Computed values

phonons alone in PBEsol, at 300 K run on Hf1 N5 Sc5 (space group C2/m) finished: mean free path of electrons at 300 K = 10.7 nm
phonons alone in r2SCAN, at 300 K run on C3 Mo2 Ti2 (space group C2/m) finished: mean free path of electrons at 300 K = 7.5 nm, phonon-limited resistivity at 300 K = 21.45 μΩ cm
the Boltzmann equation for a metal (on r2SCAN's electron-phonon coupling, with PBEsol's spin-orbit correction) run on LaPtGa3 (space group I4mm) finished: mean free path of electrons at 300 K = 6.2 nm, phonon-limited resistivity at 300 K = 28.37 μΩ cm, resistivity at 300 K of a square wire 8 nm wide in r2SCAN, with any correction for spin-orbit coupling = 43.0 μΩ cm, Drude lifetime of the electrons at 300 K in r2SCAN, with any correction for spin-orbit coupling = 8.4 fs, ratio of the highest to the lowest resistivity by direction in r2SCAN, with any correction for spin-orbit coupling = 1.38, phonon-limited resistivity at 300 K along the best direction in r2SCAN, with any correction for spin-orbit coupling = 25.75 μΩ cm
phonons alone in PBEsol, at 300 K run on C2 Hf3 In2 Ti1 (space group P3m1) finished: mean free path of electrons at 300 K = 17.0 nm
phonons alone in PBEsol, at 300 K run on Au1 Tc5 Zr6 (space group P-3m1) finished: mean free path of electrons at 300 K = 9.3 nm
phonons alone in r2SCAN, at 300 K run on Ag5 Ga1 Pd6 (space group Immm) finished: mean free path of electrons at 300 K = 46.8 nm, phonon-limited resistivity at 300 K in r2SCAN, with any correction for spin-orbit coupling = 3.49 μΩ cm
the Boltzmann equation for a metal (on r2SCAN's electron-phonon coupling, with PBEsol's spin-orbit correction) run on Hf2Si (space group I4/mcm) finished: mean free path of electrons at 300 K = 10.1 nm, phonon-limited resistivity at 300 K = 24.37 μΩ cm, resistivity at 300 K of a square wire 8 nm wide in r2SCAN, with any correction for spin-orbit coupling = 23.0 μΩ cm, Drude lifetime of the electrons at 300 K in r2SCAN, with any correction for spin-orbit coupling = 16.7 fs, ratio of the highest to the lowest resistivity by direction in r2SCAN, with any correction for spin-orbit coupling = 2.38, phonon-limited resistivity at 300 K along the best direction in r2SCAN, with any correction for spin-orbit coupling = 14.95 μΩ cm
phonons alone in r2SCAN, at 300 K run on N2 Ti1 Zr1 (space group P4/mmm) finished: mean free path of electrons at 300 K = 2.8 nm, phonon-limited resistivity at 300 K = 25.14 μΩ cm
phonons alone in r2SCAN, at 300 K run on B1 Si2 Ti6 (space group P-62m) finished: mean free path of electrons at 300 K = 6.6 nm, phonon-limited resistivity at 300 K = 27.88 μΩ cm
phonons alone in r2SCAN, at 300 K run on Ag8Al (space group I4/mmm) finished: mean free path of electrons at 300 K = 23.2 nm, phonon-limited resistivity at 300 K in r2SCAN, with any correction for spin-orbit coupling = 4.52 μΩ cm
the Boltzmann equation for a metal (on r2SCAN's electron-phonon coupling, with PBEsol's spin-orbit correction) run on Sc2BiTe (space group Pbcm) finished: mean free path of electrons at 300 K = 8.1 nm, phonon-limited resistivity at 300 K = 30.80 μΩ cm, resistivity at 300 K of a square wire 8 nm wide in r2SCAN, with any correction for spin-orbit coupling = 38.7 μΩ cm, Drude lifetime of the electrons at 300 K in r2SCAN, with any correction for spin-orbit coupling = 18.3 fs, ratio of the highest to the lowest resistivity by direction in r2SCAN, with any correction for spin-orbit coupling = 1.79, phonon-limited resistivity at 300 K along the best direction in r2SCAN, with any correction for spin-orbit coupling = 22.31 μΩ cm
phonons alone in PBEsol, at 300 K run on Al3 Nb2 Pd1 (space group P63/mmc) finished: mean free path of electrons at 300 K = 17.7 nm